{"compound": "Ag2GeP2", "space_group": "I-42d", "method": "DFT (r2SCAN)", "C11 [GPa]": 149, "C12 [GPa]": 42.2, "C13 [GPa]": 63.3, "C33 [GPa]": 132, "C44 [GPa]": 39.2, "C66 [GPa]": 23.7}